{"compound": "wurtzite ZnO", "space_group": "P63mc", "experimental value": "electron mass 0.28 m_e (hexagonal (C6v), single crystal)", "method": "LDA", "electron band mass [m0]": 0.15}
{"compound": "C8H6Te2", "space_group": "P2_1/c", "system": "at 1 GPa", "method": "HSE06+D3", "electron band mass [m0]": 1.70}
{"compound": "Cd5Hg2Se7", "space_group": "R3m", "method": "r²SCAN", "electron band mass [m0]": 0.04}
{"compound": "cubic BaZrO3", "space_group": "Pm-3m", "method": "PBEsol", "electron band mass [m0]": 0.48}
{"compound": "Ca2HfTiO6", "space_group": "I4/m", "method": "GLLB-SC", "remark": "doubtful", "electron band mass [m0]": 1.16}
{"compound": "C10H4Cl2N4Se4", "space_group": "P2_1/c", "system": "on the lattice of C10H4Cl2N4S4", "method": "HSE06+D3", "electron band mass [m0]": 0.78}
{"compound": "ZrMo2O8", "space_group": "P-3m1", "system": "-1% uniaxial strain along [11-20]", "method": "rev-vdW-DF2", "electron band mass [m0]": 0.87}
{"compound": "C4H5IN2O", "space_group": "P-1", "system": "at 8 GPa", "method": "rVV10", "electron band mass [m0]": 2.09}
{"compound": "Al4CO4", "space_group": "Cmc2_1", "system": "+2% biaxial strain in the (001) plane", "method": "HSE06", "electron band mass [m0]": 0.38}
{"compound": "XeC2O4F2", "space_group": "C2/m", "system": "-4.5% biaxial strain in the (100) plane, other dimensions held", "method": "r²SCAN+D3(BJ)", "electron band mass [m0]": 1.95}
{"compound": "In2B3N5", "space_group": "I-4m2", "system": "at 2 GPa", "method": "LAK", "electron band mass [m0]": 0.25}
{"compound": "RaAgSF", "space_group": "P4/nmm", "method": "r²SCAN", "electron band mass [m0]": 0.31}
{"compound": "C6H2F4O2", "space_group": "P21/c", "system": "at 2 GPa", "method": "rVV10", "electron band mass [m0]": 0.60}
{"compound": "Hg2Be4S3Se3", "space_group": "P3m1", "method": "HSE06", "electron band mass [m0]": 0.27}
{"compound": "C10H10O4S2", "space_group": "P-1", "method": "SCAN", "electron band mass [m0]": 1.75}
{"compound": "RbKCdO2", "space_group": "I4mm", "system": "-3% biaxial strain in the (001) plane", "method": "PBEsol", "electron band mass [m0]": 0.67}
{"compound": "Tl3WO3F3", "space_group": "R3", "method": "r²SCAN", "remark": "doubtful: it relaxed to a cell whose proportions differ from the given one's by over 8%", "electron band mass [m0]": 0.74}
{"compound": "CO2", "space_group": "P4_2/mnm", "method": "GLLB-SC", "electron band mass [m0]": 0.79}
{"compound": "C16H22O8", "space_group": "P-1", "system": "at 2 GPa", "method": "r²SCAN", "remark": "doubtful", "electron band mass [m0]": 7.79}
{"compound": "RbCuF6", "space_group": "R-3", "method": "r²SCAN", "remark": "doubtful", "electron band mass [m0]": 5.07}
{"compound": "GeS2", "space_group": "P4_12_12", "method": "r²SCAN", "electron band mass [m0]": 0.66}
{"compound": "ZrSe2O6", "space_group": "P-3m1", "system": "+3% biaxial strain in the (0001) plane", "method": "HSE06+D3", "remark": "doubtful: it relaxed to a cell whose proportions differ from the given one's by over 8%", "electron band mass [m0]": 0.85}
{"compound": "SnC", "space_group": "P6_3mc", "method": "TPSS", "electron band mass [m0]": 0.07}
{"compound": "BSe", "space_group": "R-3m", "system": "at 4 GPa", "method": "LDA", "electron band mass [m0]": 0.31}
{"compound": "Rb2LiAlH6", "space_group": "Fm-3m", "method": "PBEsol", "electron band mass [m0]": 0.46}
{"compound": "C8H2Cl4O4", "space_group": "C2/m", "system": "at 4.5 GPa", "method": "r²SCAN+D3(BJ)", "remark": "doubtful", "electron band mass [m0]": 2.04}
{"compound": "SbGaO3", "space_group": "Pnma", "method": "r²SCAN", "electron band mass [m0]": 1.03}
{"compound": "B2PSb", "space_group": "Pmc2_1", "method": "PBEsol", "remark": "doubtful: the gap is so narrow that the bands may be inverted", "electron band mass [m0]": 0.28}
{"compound": "O3-NaCoO2", "space_group": "R-3m", "system": "+0.5% uniaxial strain along [1-100]", "method": "WC", "remark": "doubtful", "electron band mass [m0]": 1.10}
{"compound": "zircon-type ScPO4", "space_group": "I4_1/amd", "system": "+0.8% uniaxial strain along [100]", "method": "mBJ", "electron band mass [m0]": 7.73}
{"compound": "Mg2ZnO3", "space_group": "I4/mmm", "system": "+1% biaxial strain in the (100) plane, other dimensions held", "method": "LDA", "electron band mass [m0]": 0.28}
{"compound": "Sr2AuAsO6", "space_group": "C2/m", "system": "+1.5% biaxial strain in the (010) plane", "method": "PBEsol", "electron band mass [m0]": 3.70}